Calculated properties

Task: estimate the r2SCAN+rVV10 result for wurtzite-structure GaN containing 4.17 at.% zinc and 4.17 at.% silicon relative to total cations (fully relaxed, single Ga$_{44}$Zn$_{2}$Si$_{2}$N$_{48}$ SQS).
Answer: ρ 6.050 g/cc, effective polar phonon frequency normal to the c axis 556 cm-1 and effective polar phonon frequency for E ∥ c 535 cm-1

Q: What does rev-vdW-DF2//r2SCAN+rVV10 give for trimethoxy(propyl)silane adsorbed on bare TiN(100) (1.16 nm² cell) (remark: not checked against measurements; crowded by its periodic images)?
A: The molecular ΔE$_{ads}$ (negative for binding) is -1.92 eV.

Task: estimate the rev-vdW-DF2 result for the elementary step NH$_{3}$* + I* → NH$_{2}$* + HI* on Ru(0001) (remark: this method missed its lab check; only an estimate, as no saddle converged; the top lies below the separated reactants or products).
Answer: transition-state energy relative to the separately adsorbed reactants 2.16 eV

Task: estimate the HSE06 result for isolated Sb adatom on an unsupported InSe monolayer (remark: the same atoms are lower as another defect; such values missed their lab check).
Answer: trap level E$_{t}$ − E$_{v}$ (−1/0) 1.45 eV, trap depth E$_{c}$ − E$_{t}$ (−1/0) 0.82 eV and defect level ε(0/-1) with respect to the vacuum level -4.98 eV

Q: What does HSE06 on r2SCAN geometries give for an O atom (bonded to 1 In, 1 Ga and 2 Zn; 3.43 Å from the defect) at interstitial H (charge +1; as a hydroxyl; nearest metals Zn at 2.4 Å, Zn at 2.5 Å, Zn at 2.6 Å, In at 2.7 Å and Zn at 2.9 Å) in amorphous InGaZnO$_{4}$ (a-InGaZnO$_{4}$) (remark: such values missed their lab check; a learned potential made the glass; includes a lasting rearrangement of the glass)?
A: The electric quadrupole coupling constant C_Q of the O-17 nucleus is 3.85 MHz.

Q: What does LAK on r2SCAN geometries give for an O atom (bonded to 1 In and 3 Zn; 3.31 Å from the defect) at an O vacancy holding one H (charge -1; as H on metal; the missing O was bonded to 2 In, 1 Ga and 1 Zn; nearest metals In at 2.0 Å, Zn at 2.0 Å, Ga at 2.5 Å, In at 2.6 Å and Zn at 3.1 Å) in amorphous In-Ga-Zn-O (In:Ga:Zn = 1:3:6) (remark: such values missed their lab check; a learned potential made the glass; the structure isn't a minimum in HSE06; metals trap two of the electrons, and in HSE06 such forms are almost never as stable as charge +1; includes a lasting rearrangement of the glass)?
A: The electric quadrupole coupling constant C_Q of the O-17 nucleus is -2.31 MHz.

Task: estimate the r²SCAN result for an O atom (bonded to 1 Ga and 2 Zn; 3.32 Å from the defect) at interstitial H (charge -1; as H on metal; nearest metals Ga at 1.7 Å, In at 2.1 Å, In at 2.4 Å, Zn at 2.8 Å and In at 3.0 Å) in amorphous In-Ga-Zn-O (In:Ga:Zn = 1:2:1) (remark: not checked against measurements; a learned potential made the glass; usually not the lowest form at this charge; includes a lasting rearrangement of the glass; without the cell's charged background, about 0.2 eV higher per unit of positive charge; with the core hole its sign may differ).
Answer: ΔE$_{B}$(O 1s, initial state) with respect to the pristine-film O average -0.58 eV and initial-state chemical shift of the O 1s XPS binding energy from the same atom's defect-free value -0.21 eV

Q: What does ωB97M-V//ωB97X-D3(BJ) give for the gas-phase dissociation BMe(OtBu)⁺ → BMe + OtBu⁺ (rearranged) (remark: not checked against measurements)?
A: The dissociation energy D_0 is 5.33 eV.